Within HSE06 on r2SCAN geometries, ZnSe (F-43m) with Cl on 6.25% of the Se sites (1.4×10²¹ cm⁻³) (periodic array of neutral dopants, at the undoped r2SCAN lattice, no spin-orbit coupling) (remark: not checked against measurements) is found to have a no. of mobile electrons per dopant atom of 1 and a calculated host E_g without dopants of 2.377 eV.

Within HSE06 on r2SCAN geometries, GaSb (F-43m) with 6.25% of the Sb atoms replaced by Te (1.1×10²¹ cm⁻³) (non-SOC calculation, ordered array of charge-neutral dopants, undoped r2SCAN+rVV10 cell parameters) (remark: not checked against measurements) is found to have a no. of mobile electrons per dopant atom of 1 and a calculated host E_g without dopants of 0.838 eV.

C-substituted BP (F-43m, 1.56% C occupancy on the B site, 6.7×10²⁰ cm⁻³) (periodically doped with neutral impurities, r2SCAN cell parameters from before doping, excluding SOC) was studied in TASK on r2SCAN geometries (remark: not checked against measurements), where its no. of mobile electrons per dopant atom equals 1.

HfS₂ (P-3m1) with 5.56% Br substitution for S (1.7×10²¹ cm⁻³) (bulk layered material, ordered neutral dopants, lattice constants fixed at pristine r2SCAN+rVV10 values, SOC neglected) was studied in r2SCAN on r2SCAN+rVV10 geometries (remark: not checked against measurements), where its no. of mobile electrons per dopant atom equals 1.

BN in the cubic F-43m structure with 6.25% of the B atoms replaced by Ge (5.3×10²¹ cm⁻³) (periodically doped with neutral impurities, r2SCAN cell parameters from before doping, excluding SOC) was studied in r²SCAN (remark: not checked against measurements), where its no. of mobile electrons per dopant atom equals 1.

cubic SrTiO3 (Pm-3m) with Cl on 2.08% of the O sites (1.0×10²¹ cm⁻³) (periodic array of neutral dopants, at the undoped r2SCAN lattice, no spin-orbit coupling) was studied in TASK on r2SCAN geometries (remark: not checked against measurements; forms that distort the whole host were lower), where its no. of mobile electrons per dopant atom equals 1.

diamond (space group Fd-3m) doped with 3.12 at.% substitutional bismuth on carbon sites (5.5×10²¹ atoms/cm³) (periodically doped with neutral impurities, r2SCAN cell parameters from before doping, excluding SOC) was studied in HSE06 on r2SCAN geometries (remark: not checked against measurements; one dopant per cell can't show mixed charge states; dopant states pin the Fermi level, so the carrier count is an estimate), where its no. of mobile electrons per dopant atom equals 0.11.

Re-doped 2H-MoS₂ (P63/mmc) with 3.12% of Mo sites substituted (5.8×10²⁰ cm⁻³) (bulk layered material, ordered neutral dopants, lattice constants fixed at pristine r2SCAN+rVV10 values, SOC neglected) was studied in TASK on r2SCAN+rVV10 geometries (remark: not checked against measurements), where its no. of mobile electrons per dopant atom equals 1.

MgZnO2 (Pmc21) with Nb on 3.12% of the Zn sites (6.6×10²⁰ cm⁻³) (ordered alloy, periodic array of neutral dopants, at the undoped r2SCAN lattice, no spin-orbit coupling) was studied in r²SCAN (remark: not checked against measurements; one dopant per cell can't show mixed charge states), where its no. of mobile electrons per dopant atom equals 1.

Br-doped 2H-MoTe₂ (P63/mmc) with 1.56% of Te sites substituted (4.1×10²⁰ cm⁻³) (layered bulk, q = 0 dopants in a periodic supercell, cell fixed at the host r2SCAN+rVV10 lattice, dopant site 3m, spin-orbit coupling not included) was studied in r2SCAN on r2SCAN+rVV10 geometries (remark: not checked against measurements; another form is close in energy, and other methods may prefer it), where its no. of mobile electrons per dopant atom equals 1.

Sb-substituted rutile GeO₂ (P42/mnm) ([Sb] = 1.5×10²¹ cm⁻³, 4.17% of Ge sites) (periodically doped with neutral impurities, r2SCAN cell parameters from before doping, excluding SOC) was studied in TASK on r2SCAN geometries (remark: not checked against measurements), where its no. of mobile electrons per dopant atom equals 1.

Within HSE06 on r2SCAN geometries, In2O3 (Ia-3) with I on 2.08% of the O sites (9.5×10²⁰ cm⁻³) (periodic array of neutral dopants, at the undoped r2SCAN lattice, no spin-orbit coupling) (remark: not checked against measurements) is found to have a no. of mobile electrons per dopant atom of 1 and a calculated host E_g without dopants of 2.587 eV.